Formula  Case  Method  Remark  Result
single Si_N substitutional defect in the first atomic layer of TiN(100)  Si relaxes off the site  r²SCAN+rVV10 on rescaled rev-vdW-DF2 geometries  the same calculation in rev-vdW-DF2 missed its lab check on pure metals  substitutional energy of Si in place of N (Si from bulk Si, N to NH$_{3}$ gas − 3/2 H$_{2}$) 1.78 eV
a regular Si-O bond near the interface of monoclinic HfO2(001) on amorphous SiO2  0.6 Å into the amorphous SiO2 from interface 1, total charge 0, reaction: Si-O + HF → Si-F + H-O  r2SCAN  one path at one site in one model; the bonds that change differ from those named; an end point may not be fully relaxed; the path dips below its end; not checked against measurements  E$_{FS}$ relative to neutral site + HF(g) 0.19 eV